DFT results

Calculations on an O atom (bonded to 3 Ga and 1 Zn; 2.63 Å from the defect) at interstitial H (charge -1; as a hydroxyl; nearest metals Ga at 2.3 Å, Ga at 2.4 Å, Zn at 2.4 Å, In at 2.6 Å and Zn at 2.7 Å) in glassy InGaZnO4 with DFT-r2SCAN (remark: such values missed their lab check; a learned potential made the glass; it may ionize in a larger cell; metals trap two of the electrons, and in HSE06 such forms are almost never as stable as charge +1; includes a lasting rearrangement of the glass) yield a ¹⁷O QCC (C_Q) of 3.81 MHz and an EFG asymmetry parameter η of 0.85.
Calculations on an O atom (bonded to 3 Ga; 2.92 Å from the defect) at an O vacancy (charge +2; the missing O was bonded to 3 Ga; nearest metals Ga at 2.0 Å, Ga at 2.2 Å, Ga at 2.3 Å, Ga at 3.2 Å and Ga at 3.9 Å) in amorphous oxide of In and Ga in the atomic ratio 1:5 with LAK on r2SCAN geometries (remark: such values missed their lab check; a learned potential made the glass) yield a ¹⁷O QCC (C_Q) of 5.25 MHz.
Calculations on an O atom (bonded to 4 In; 2.63 Å from the defect) at an O vacancy (charge +2; the missing O was bonded to 2 In and 2 Ga; nearest metals In at 2.2 Å, Ga at 2.4 Å, In at 2.5 Å, Ga at 2.6 Å and Ga at 3.4 Å) in amorphous oxide of In and Ga in the atomic ratio 3:1 with DFT-r2SCAN (remark: such values missed their lab check; a learned potential made the glass; includes a lasting rearrangement of the glass) yield a ¹⁷O QCC (C_Q) of -1.47 MHz and an EFG asymmetry parameter η of 0.69.
Calculations on an O atom (bonded to 1 In and 2 Ga; 2.75 Å from the defect) at an O vacancy holding one H (charge +1; as H on metal; the missing O was bonded to 3 Ga and 1 Zn; nearest metals Ga at 1.8 Å, Ga at 2.2 Å, Ga at 2.3 Å, Zn at 2.3 Å and Ga at 2.9 Å) in non-crystalline In–Ga–Zn oxide with [In]:[Ga]:[Zn] = 1:3:2 with DFT-r2SCAN (remark: such values missed their lab check; a learned potential made the glass) yield a ¹⁷O QCC (C_Q) of 5.46 MHz and an EFG asymmetry parameter η of 0.19.
Calculations on an O atom (bonded to 3 In and 1 Ga; 3.03 Å from the defect) at interstitial H (charge -1; as H on metal; nearest metals In at 1.9 Å, In at 2.3 Å, In at 2.7 Å, In at 3.2 Å and Ga at 3.4 Å) in amorphous In-Ga oxide (In:Ga = 1:1) with LAK on r2SCAN geometries (remark: such values missed their lab check; a learned potential made the glass; usually not the lowest form at this charge) yield a ¹⁷O QCC (C_Q) of 2.00 MHz.
Calculations on an O atom (bonded to 2 In and 1 Ga; 2.91 Å from the defect) at an O vacancy holding one H (charge -1; as H on metal; the missing O was bonded to 2 In and 2 Ga; nearest metals In at 1.5 Å, Zn at 1.7 Å, In at 2.3 Å, Ga at 2.8 Å and Ga at 3.7 Å) in non-crystalline In–Ga–Zn oxide with [In]:[Ga]:[Zn] = 4:2:3 with LAK on r2SCAN geometries (remark: such values missed their lab check; a learned potential made the glass; metals trap two of the electrons, and in HSE06 such forms are almost never as stable as charge +1) yield a ¹⁷O QCC (C_Q) of 4.47 MHz.
With HSE06 on r2SCAN geometries, we obtain for an O atom (bonded to 4 Zn at 1.94 to 2.22 Å) in amorphous In-Zn oxide (In:Zn = 1:3) (defect-free, quenched sample 4) (remark: such values missed their lab check; a learned potential made the glass) a ¹⁷O QCC (C_Q) of 2.82 MHz.
With HSE06 on r2SCAN geometries, we obtain for an O atom (bonded to 2 In and 2 Ga; 3.23 Å from the defect) at interstitial H (charge -1; as H on metal; nearest metals In at 1.8 Å, In at 2.0 Å, Ga at 2.8 Å, In at 3.0 Å and In at 3.6 Å) in amorphous oxide of In and Ga in the atomic ratio 1:2 (remark: such values missed their lab check; a learned potential made the glass; usually not the lowest form at this charge; includes a lasting rearrangement of the glass) a ¹⁷O QCC (C_Q) of 2.96 MHz.
With HSE06 on r2SCAN geometries, we obtain for an O atom (bonded to 3 Ga and 1 Zn; to 2 Ga and 1 Zn without the defect; 3.24 Å from the defect) at an O vacancy (charge 0; the missing O was bonded to 2 Ga and 1 Zn; nearest metals Ga at 1.6 Å, Ga at 1.6 Å, Zn at 2.4 Å, Zn at 3.2 Å and Zn at 3.6 Å) in non-crystalline In–Ga–Zn oxide with [In]:[Ga]:[Zn] = 1:1:2 (remark: such values missed their lab check; a learned potential made the glass) a ¹⁷O QCC (C_Q) of -2.61 MHz.
Calculations on an O atom (bonded to 3 Zn; 1.40 Å from the defect) at interstitial H (charge -1; as a hydroxyl; nearest metals Zn at 2.4 Å, Zn at 2.5 Å, In at 2.6 Å, In at 2.6 Å and In at 2.7 Å) in non-crystalline In–Ga–Zn oxide with [In]:[Ga]:[Zn] = 2:1:3 with LAK on r2SCAN geometries (remark: such values missed their lab check; a learned potential made the glass; metals trap two of the electrons, and in HSE06 such forms are almost never as stable as charge +1; includes a lasting rearrangement of the glass) yield a ¹⁷O QCC (C_Q) of 2.92 MHz.
Calculations on an O atom (bonded to 1 In, 1 Ga and 2 Zn at 1.90 to 2.28 Å) in amorphous In-Ga-Zn oxide (In:Ga:Zn = 2:1:1) (defect-free, quenched sample 5) with DFT-r2SCAN (remark: such values missed their lab check; a learned potential made the glass) yield a ¹⁷O QCC (C_Q) of -1.93 MHz and an EFG asymmetry parameter η of 0.45.
Calculations on an O atom (bonded to 4 In at 2.05 to 2.35 Å) in glassy In2O3 (non-defective cell, melt-quench realization 2) with LAK on r2SCAN geometries (remark: such values missed their lab check; a learned potential made the glass) yield a ¹⁷O QCC (C_Q) of -2.20 MHz.